{"formula": "WPd2", "sg": "#71", "case": "(001) plane strained biaxially by +2%", "xc": "HSEsol", "theoretical energy gap [eV]": 0.00}
{"formula": "BeZn3Te4", "sg": "I-42m", "case": "-1% biaxial strain in the (001) plane", "xc": "DFT-r2SCAN", "remark": "without LO-TO splitting", "highest Γ-point phonon frequency [cm⁻¹]": 436}
{"formula": "TiAuZn2", "sg": "#123", "xc": "DFT-PBEsol", "formation enthalpy [eV/atom]": -0.25}
{"formula": "Zn4Si3GeN8", "sg": "#1", "case": "under an applied pressure of 6 GPa", "xc": "DFT-PBEsol", "static relative permittivity": 9.5}
{"formula": "BaYAgS2Se", "sg": "#63", "xc": "DFT-HSE06", "theoretical smallest direct gap [eV]": 2.508}
{"formula": "CdAlSbSe", "sg": "#160", "xc": "DFT-r2SCAN", "bulk modulus [GPa]": 53}
{"formula": "CdHg5S2Se4", "sg": "P1", "xc": "DFT-HSE06", "formation enthalpy [eV/atom]": -0.37}
{"formula": "Y3FeNi2", "sg": "#123", "xc": "MACE-MPA-0 (machine-learned potential)", "C44 [GPa]": 26.06, "νH": 0.301, "vL (polycrystal) [km s⁻¹]": 4.203, "S-wave velocity of the polycrystalline material [km s⁻¹]": 2.244, "Debye temperature from elastic wave velocities [K]": 276.8}
{"formula": "rhombohedral BaTiO3", "sg": "R3m", "case": "at 15 GPa", "xc": "PET-OMAD-S (machine-learned potential)", "C44 [GPa]": 135.2, "νH": 0.255, "vL (polycrystal) [km s⁻¹]": 7.949, "S-wave velocity of the polycrystalline material [km s⁻¹]": 4.559, "Debye temperature from elastic wave velocities [K]": 665.2, "expt.": "BaTiO3 (P4mm) at ambient pressure: Poisson's ratio 0.34 (296 K), longitudinal speed of sound 5.3 km/s (piezoelectric transducer material), transverse speed of sound 3.03 km/s (293 K, sample density 5.5 g/cm3)"}
{"formula": "Hf2PdSi2", "sg": "Immm", "xc": "r²SCAN+rVV10", "formation enthalpy [eV/atom]": -0.90}
{"formula": "YPdAu4", "sg": "#216", "xc": "r²SCAN-L", "theoretical energy gap [eV]": 0.00}
{"formula": "CaPdRuSiGe", "sg": "#20", "xc": "DFT-PBEsol", "DOS near EF (about ±0.4 eV) [states/eV per atom]": 0.407, "modulus of rigidity (Hill average) [GPa]": 68.45, "VRH Young's modulus [GPa]": 172.7, "highest zone-center phonon frequency of the computed cell [cm⁻¹]": 370.4, "excess enthalpy over a mechanical mixture of I-4m2 CaPdRuGe2 and I-4m2 CaPdRuSi2 [meV/atom]": -4.295, "νH": 0.262}